Relaxed structures from a DFT study of a vacancy of Mo in free-standing monolayer MoS2 (2H) under 4% biaxial tension

They can include metastable forms and reference structures, such as a clean host or a free molecule. Learned potentials proposed many of the starting structures, and made any amorphous part.

A slab (Mo35S72), relaxed in rev-vdW-DF2:
107
Lattice="19.7809 0 0 -9.8905 17.1308 0 0 0 19" pbc="T T F"
S 3.404 1.966 7.946
S 1.691 4.828 7.949
S -4.864 16.182 7.948
S 6.647 1.908 7.977
S 9.902 1.901 7.97
S 13.161 1.895 7.967
S 16.433 1.895 7.971
S -1.681 4.822 7.957
S 4.976 4.803 7.976
S 8.258 4.767 7.969
S 11.537 4.759 7.971
S 14.819 4.766 7.978
S -3.309 7.635 7.963
S -0.005 7.619 7.978
S 3.299 7.648 7.959
S 6.597 7.625 7.97
S 9.891 7.612 7.97
S 13.182 7.61 7.969
S -4.932 10.448 7.962
S -1.656 10.464 7.967
S 1.627 10.463 7.966
S 4.912 10.454 7.964
S 8.221 10.45 7.966
S 11.537 10.451 7.977
S -6.554 13.264 7.956
S -3.295 13.317 7.978
S -0.015 13.308 7.966
S 3.25 13.297 7.96
S 6.514 13.261 7.969
S 9.857 13.284 7.97
S 4.851 16.141 7.97
S 8.059 16.074 7.986
S -1.618 16.164 7.959
S 1.619 16.158 7.964
S 0.01 1.752 8.462
S -8.368 16.264 8.461
Mo 3.52 0.093 9.5
Mo 14.8 2.845 9.5
Mo 5.01 2.892 9.5
Mo 8.273 2.865 9.5
Mo 11.537 2.854 9.5
Mo 1.841 3.002 9.5
Mo 17.964 2.99 9.5
Mo 0.007 5.713 9.5
Mo 6.617 5.732 9.5
Mo 9.896 5.713 9.5
Mo 13.178 5.715 9.5
Mo -3.317 5.754 9.5
Mo 3.314 5.775 9.5
Mo -1.661 8.571 9.5
Mo 1.647 8.574 9.5
Mo 4.935 8.571 9.5
Mo 8.24 8.565 9.499
Mo 11.538 8.555 9.499
Mo 14.833 8.564 9.5
Mo -6.566 11.381 9.499
Mo -3.298 11.407 9.5
Mo -0.016 11.411 9.5
Mo 3.266 11.407 9.499
Mo 6.552 11.374 9.499
Mo 9.864 11.395 9.499
Mo 11.571 14.062 9.498
Mo 4.873 14.234 9.499
Mo 8.138 14.228 9.499
Mo -4.939 14.28 9.5
Mo -1.642 14.27 9.5
Mo 1.621 14.255 9.5
Mo -3.232 17.113 9.5
Mo 0 17.12 9.5
Mo 3.235 17.118 9.5
Mo 6.501 17.064 9.499
S 0.01 1.753 10.539
S -8.368 16.263 10.538
S 6.647 1.907 11.024
S 9.902 1.901 11.03
S 13.161 1.894 11.033
S 16.433 1.894 11.029
S -1.681 4.822 11.043
S 4.976 4.803 11.024
S 8.258 4.768 11.031
S 11.537 4.76 11.029
S 14.819 4.766 11.022
S -3.309 7.635 11.037
S -0.005 7.619 11.023
S 3.299 7.648 11.041
S 6.597 7.625 11.03
S 9.891 7.612 11.029
S 13.182 7.611 11.031
S -4.933 10.448 11.037
S -1.657 10.464 11.034
S 1.627 10.464 11.034
S 4.913 10.455 11.035
S 8.221 10.451 11.032
S 11.537 10.451 11.021
S -6.555 13.264 11.042
S -3.295 13.318 11.022
S -0.015 13.308 11.034
S 3.25 13.297 11.039
S 6.514 13.261 11.028
S 9.857 13.285 11.027
S 4.851 16.141 11.029
S 8.06 16.073 11.011
S -1.618 16.164 11.041
S 1.62 16.158 11.036
S 3.404 1.965 11.054
S 1.691 4.828 11.052
S -4.864 16.181 11.051
